Simulation summary

1. bare Ir(111) surface, ordered monolayer of the thiol C12H23F3S (R-SH → RS* + ½ H2, R = 12,12,12-trifluorododecyl): rev-vdW-DF2 (remark: not checked against measurements; a thicker slab probably binds a little more strongly; a small difference, which magnifies errors) differential reaction energy per molecule from 3.14 to 3.93 molecules/nm² (negative = favorable) -2.8 eV, differential reaction energy per molecule from 3.93 to 4.49 molecules/nm² (negative = favorable) -1.9 eV
2. clean AlN(10-10) surface, ordered monolayer of the phosphonic acid C11H23O3P (R-PO(OH)2 → RPO3H* + H*, R = undec-10-enyl, H* on a surface anion): r2SCAN+rVV10 on rev-vdW-DF2 geometries (remark: not checked against measurements; a small difference, which magnifies errors; at one density or more, protons moved, so the layer isn't quite the equation's product; at one density or more, the molecules pull a cation off the surface, and may etch it) differential reaction energy per molecule from 3.24 to 4.32 molecules/nm² (negative = favorable) -4.1 eV
3. bare tetragonal SrTiO3(001), SrO-ended, ordered monolayer of the phosphonic acid C8H19O3P (R-PO(OH)2 → RPO3H* + H*, R = octyl, H* on a surface anion): BEEF-vdW on rev-vdW-DF2 geometries (remark: not checked against measurements; a small difference, which magnifies errors; at one density or more, protons moved, so the layer isn't quite the equation's product; at one density or more, includes a rearrangement of the surface) differential reaction energy per molecule from 2.20 to 3.30 molecules/nm² (negative = favorable) -2.5 eV
4. bare Cu(111) surface, ordered monolayer of the phosphonic acid C2H7O3P (R-PO(OH)2 → RPO3H* + ½ H2, R = ethyl): BEEF-vdW on rev-vdW-DF2 geometries (remark: not checked against measurements; a small difference, which magnifies errors) differential reaction energy per molecule from 4.55 to 5.21 molecules/nm² (negative = favorable) 0.5 eV
5. HfO2(-111) (monoclinic, clean surface), ordered monolayer of the carboxylic acid C8H8O2 (R-COOH → RCOO* + H*, R = benzyl, H* on a surface anion): r2SCAN+rVV10 on rev-vdW-DF2 geometries (remark: not checked against measurements; a small difference, which magnifies errors) differential reaction energy per molecule from 2.29 to 4.58 molecules/nm² (negative = favorable) -1.7 eV
6. bare Rh(111) surface, ordered monolayer of the thiol C11H22S (R-SH → RS* + ½ H2, R = undec-10-enyl): BEEF-vdW on rev-vdW-DF2 geometries (remark: not checked against measurements; a small difference, which magnifies errors) differential reaction energy per molecule from 4.02 to 4.60 molecules/nm² (negative = favorable) -1.9 eV, differential reaction energy per molecule from 4.60 to 5.36 molecules/nm² (negative = favorable) -2.2 eV
7. clean (101) facet of anatase-phase TiO2, ordered monolayer of the alcohol C10H5F17O (R-OH → RO* + H*, R = 1H,1H,2H,2H-perfluorodecyl, H* on a surface anion): BEEF-vdW on rev-vdW-DF2 geometries (remark: not checked against measurements; a small difference, which magnifies errors; at one density or more, protons moved, so the layer isn't quite the equation's product) differential reaction energy per molecule from 2.07 to 2.58 molecules/nm² (negative = favorable) -2.3 eV, differential reaction energy per molecule from 2.58 to 3.45 molecules/nm² (negative = favorable) -1.8 eV
8. bare Pt(111) surface, ordered monolayer of the phosphonic acid C6H7O3P (R-PO(OH)2 → RPO3* + H2, R = phenyl): rev-vdW-DF2 (remark: not checked against measurements; a small difference, which magnifies errors) differential reaction energy per molecule from 3.75 to 4.28 molecules/nm² (negative = favorable) -0.7 eV, differential reaction energy per molecule from 4.28 to 5.00 molecules/nm² (negative = favorable) -0.3 eV
9. clean MgO(100) surface, ordered monolayer of the amine C6H7N (R-NH2 → RNH2*, R = phenyl): BEEF-vdW on rev-vdW-DF2 geometries (remark: not checked against measurements; a small difference, which magnifies errors; at one density or more, not every molecule is bonded to the surface) differential reaction energy per molecule from 3.79 to 4.55 molecules/nm² (negative = favorable) 0.0 eV
10. bare Au(111) surface, ordered monolayer of the sulfonic acid C18H38O3S (R-SO3H → RSO3* + ½ H2, R = octadecyl): r2SCAN+rVV10 on rev-vdW-DF2 geometries (remark: not checked against measurements; without the herringbone reconstruction; a small difference, which magnifies errors) differential reaction energy per molecule from 3.43 to 3.92 molecules/nm² (negative = favorable) -2.3 eV, differential reaction energy per molecule from 3.92 to 4.58 molecules/nm² (negative = favorable) -2.5 eV
11. H-terminated diamond(111), with one H on each top C atom, ordered monolayer of the alkyne C6H10 (C-H* + R-C≡CH → C-CH=CHR*, R = butyl): r2SCAN+rVV10 on rev-vdW-DF2 geometries (remark: not checked against measurements; a small difference, which magnifies errors) differential reaction energy per molecule from 3.65 to 4.56 molecules/nm² (negative = favorable) -1.7 eV, differential reaction energy per molecule from 4.56 to 5.21 molecules/nm² (negative = favorable) -1.6 eV
12. bare rutile SnO2(110), ordered monolayer of the phosphonic acid C11H25O3P (R-PO(OH)2 → RPO3H* + H*, R = undecyl, H* on a surface anion): optB88-vdW on rev-vdW-DF2 geometries (remark: not checked against measurements; sensitive to the slab's thickness; a small difference, which magnifies errors; at one density or more, a proton has passed between the heads, so the equation gives their average form; at one density or more, protons moved, so the layer isn't quite the equation's product) differential reaction energy per molecule from 2.33 to 3.11 molecules/nm² (negative = favorable) -3.6 eV